Simulation summary

Calculations on the point defect Ti_Al (site 3 of 3) in hexagonal Al5Mo (space group P6_322, no. 182) (substitution level 1/30) with r2SCAN meta-GGA yield a DOS within ~0.4 eV of EF of 0.228 states/eV per atom.
Calculations on the neutral point defect Nb_Zr (next to 1 C and 5 N) in tetragonal NbZr5CN5 (space group P4/mmm, no. 123) (cell size N_atoms = 48) with r2SCAN meta-GGA yield a DOS within ~0.4 eV of EF of 0.293 states/eV per atom.
Calculations on the neutral point defect H_i in tetragonal CuPt7Ca2P3 (space group I-4m2, no. 119) (cell size N_atoms = 26) with AM05 yield a DOS within ~0.4 eV of EF of 0.444 states/eV per atom.
Calculations on the neutral point defect V_Pt in hexagonal AuPt (space group P6_3/mmc, no. 194) (cell size N_atoms = 48) with HSE06 hybrid DFT yield a DOS within ~0.4 eV of EF of 0.434 states/eV per atom.
Calculations on the point defect N_S in a sheet of NiSeS (doped with 12.5% nitrogen) with OFR2 yield a DOS within ~0.4 eV of EF of 0.497 states/eV per atom.
With HSE06 hybrid DFT, we obtain for the neutral point defect Ta_Nb (next to 4 Nb and 4 Ta) in orthorhombic Nb2Ta (space group Cmmm, no. 65) (cell size N_atoms = 24) a DOS within ~0.4 eV of EF of 1.141 states/eV per atom.
With HSE06 hybrid DFT, we obtain for In substituting for Sn (site 1 of 2) in SnGe4 (space group Cm) (1 in 6) a DOS within ~0.4 eV of EF of 0.123 states/eV per atom.
With DFT (PBEsol), we obtain for C substituting for N in Sc3N2 (space group R-3m) (1 in 14) a DOS within ~0.4 eV of EF of 0.569 states/eV per atom.
Calculations on Ir14PtAl3 (space group Pm) (close pair) with r2SCAN meta-GGA yield a DOS within ~0.4 eV of EF of 0.816 states/eV per atom and an energy of the pair relative to the two isolated defects of 0.119 eV.
With BEEF-vdW, we obtain for the neutral point defect V_Zn (14-fold site) in monoclinic SnZn8Cu4 (space group C2/m, no. 12) (cell size N_atoms = 26) a DOS within ~0.4 eV of EF of 0.294 states/eV per atom.
With r2SCAN meta-GGA, we obtain for Cl substituting for O in RuO3 (space group P6322) (1 in 18) a DOS within ~0.4 eV of EF of 0.490 states/eV per atom.
Calculations on the point defect Pd_Pt (6-fold site) in monoclinic Ga4Pt4La3 (space group C2/m, no. 12) (substitution level 1/12) with DFT (PBEsol) yield a DOS within ~0.4 eV of EF of 0.495 states/eV per atom.
Calculations on the neutral point defect S_Cu in rhombohedral Cr3Cu2SbS8 (space group R-3m, no. 166) (cell size N_atoms = 28) with r²SCAN+rVV10 yield a DOS within ~0.4 eV of EF of 0.256 states/eV per atom, a degree of spin polarisation around EF of 19.12 %, a cell spin magnetic moment of 15.98 Bohr magnetons and a maximum atom-resolved spin moment of 2.786 Bohr magnetons.
Calculations on the point defect In_Ga (site 2 of 5) in orthorhombic Ga7CuBa2 (space group Cmm2, no. 35) (substitution level 1/21) with AM05 (remark: doubtful) yield a DOS within ~0.4 eV of EF of 0.347 states/eV per atom.
Calculations on the point defect Sb_Mo (site 3 of 3) in monoclinic Mo3TiS5Se3 (space group Cm, no. 8) (substitution level 1/6) with rev-vdW-DF2 yield a DOS within ~0.4 eV of EF of 0.319 states/eV per atom.
Calculations on the neutral point defect Vac_Ga (site 2 of 2) in orthorhombic Ga3AuV12 (space group Pmmm, no. 47) (cell size N_atoms = 32) with r2SCAN meta-GGA yield a DOS within ~0.4 eV of EF of 1.210 states/eV per atom.
With r2SCAN meta-GGA, we obtain for a neutral B interstitial in SrPt4Ga2 (space group P42/mnm) (28-atom cell) a DOS within ~0.4 eV of EF of 0.330 states/eV per atom.
Calculations on monoclinic AuO (space group C2/c, no. 15) with HSE06 hybrid DFT (remark: doubtful: the average over energy may be far from the value at the Fermi level itself, and can even change the other way) yield a DOS within ~0.4 eV of EF of 0.087 states/eV per atom.
With HSE06 hybrid DFT, we obtain for triclinic Cu3Au2Pt2 (space group P-1, no. 2) a DOS within ~0.4 eV of EF of 0.278 states/eV per atom.
With r²SCAN+rVV10, we obtain for hexagonal NbW2TiSe8 (space group P-6m2, no. 187) a DOS within ~0.4 eV of EF of 0.326 states/eV per atom.
With SCAN+rVV10, we obtain for the neutral point defect Sn_Pd (site 3 of 4) in tetragonal BiSn2Pd9 (space group P4/mmm, no. 123) (cell size N_atoms = 24) a DOS within ~0.4 eV of EF of 0.526 states/eV per atom.
Calculations on the neutral point defect V_O (next to 2 Ta) in trigonal Ta2TiK3O9 (space group P-3m1, no. 164) (cell size N_atoms = 30) with r2SCAN meta-GGA yield a DOS within ~0.4 eV of EF of 0.000 states/eV per atom.
With HSE06 hybrid DFT, we obtain for Al6As5Se (space group C2/m) a DOS within ~0.4 eV of EF of 0.173 states/eV per atom.
Calculations on the neutral point defect Yb_Mn in MnYb2S4 thiospinel (cell size N_atoms = 28) with r2SCAN meta-GGA (remark: 4f moments left out) yield a DOS within ~0.4 eV of EF of 0.212 states/eV per atom, a degree of spin polarisation around EF of -43.48 %, a cell spin magnetic moment of 14.63 Bohr magnetons and a maximum atom-resolved spin moment of 4.217 Bohr magnetons.